r2SCAN predicts that tetragonal ordered Mg0.25Hg0.5Cd0.25S (space group I-42m, no. 121) has a powder d of 22.9 pm/V, a largest d with pump and harmonic polarised alike of 31.3 pm/V and a Miller ratio of 0.160 pm/V.
r2SCAN predicts that monoclinic F7LaZr (space group P2_1, no. 4) has a powder d of 0.07 pm/V, a largest d with pump and harmonic polarised alike of 0.12 pm/V and a Miller ratio of 0.038 pm/V.
r2SCAN gives AgAlTeSe (space group I212121) a powder d of 18.0 pm/V, a largest d with pump and harmonic polarised alike of 24.6 pm/V and a Miller ratio of 0.088 pm/V.
r2SCAN predicts that orthorhombic Cd2Se3Zn (space group Imm2, no. 44) has a powder d of 24.9 pm/V, a largest d with pump and harmonic polarised alike of 36.3 pm/V and a Miller ratio of 0.148 pm/V.
r2SCAN gives monoclinic Se4Te (space group Cc, no. 9) a powder d of 344 pm/V, a largest d with pump and harmonic polarised alike of 765 pm/V and a Miller ratio of 0.359 pm/V.
r2SCAN predicts that YAuSe2 (space group Pmn21) has a powder d of 21.6 pm/V, a largest d with pump and harmonic polarised alike of 32.2 pm/V and a Miller ratio of 0.051 pm/V.
r2SCAN gives tetragonal BaF12P2 (space group P-4m2, no. 115) a powder d of 0.32 pm/V, a largest d with pump and harmonic polarised alike of 0.44 pm/V and a Miller ratio of 0.557 pm/V.
r2SCAN gives beta-quartz O2Si a powder d of 0.00 pm/V and a largest d with pump and harmonic polarised alike of 0.00 pm/V.